First-principles data

oxygen vacancy (V_O) close to the interface between amorphous Al$_2$O$_3$ and amorphous InGaZn$_4$O$_7$, 0.2 Å from interface 2 on the amorphous InGaZn$_4$O$_7$ side by DFT (r2SCAN) (remark: one site in one model; shallow levels aren't counted; a lower structure may be missing) => only stable charge state within the gap of amorphous InGaZn$_4$O$_7$ 2 e